HISS gives the (001) surface of CaTiF6 [Fm-3m] (12.3 Å film) an ionization energy of 11.78 eV.